First-principles data

crystal; symmetry; functional; remark; net magnetization [μB/atom]
Zn₃NiLa₃; Cmcm, no. 63; DFT (r2SCAN); the magnetic order is undecided; 0.03
Ti₃MgLa₂Ca₂O₁₂; P1, no. 1; hybrid DFT (HSE06); -; 0.00
Hf₆GaN₃; P2₁/m, no. 11; DFT (LDA); -; 0.00
Be₂PH; R3̄m, no. 166; hybrid DFT (HSE06); -; 0.00
Ta₂YN₄; Pnma, no. 62; DFT (r2SCAN); -; 0.00
theta-dinickel silicide; P6₃/mmc, no. 194; DFT (r2SCAN); -; 0.00
rock-salt tin selenide; -; r2SCAN+rVV10; -; 0.00
Be₃ZnSe₄; I4̄2m, no. 121; DFT (r2SCAN); -; 0.00
SmRhIn2; Cmcm; DFT (r2SCAN); 4f moments left out; 0.00
Sr5Ta4O15; P-3m1; r2SCAN+rVV10; -; 0.00
BiTi₃; Cmcm, no. 63; DFT (r2SCAN); -; 0.00
Nb3P; I-4; DFT (r2SCAN); -; 0.00
BiCuSr; P6₃/mmc, no. 194; r2SCAN+rVV10; -; 0.00
antiperovskite CdNi₃C; -; DFT (r2SCAN); -; 0.00
SrGa2O(BO3)2; R-3c; DFT (r2SCAN); -; 0.00
In₈CdMg₇Se₁₆S₄; P3m1, no. 156; HSE06+D3; -; 0.00